First-principles data

Formula & System & Functional & Remark & Binding energy of N relative to a free N atom (positive if bound), charge state +1 before and after binding [eV] \\
\hline
O vacancy with added N near the amorphous SiO$_2$/amorphous InGaZnO$_4$ interface & 6.4 Å into the a-InGaZnO$_4$ from interface 1 & HSE06 & one site in one model; includes a wider rearrangement of the stack; not checked against measurements & 3.84 \\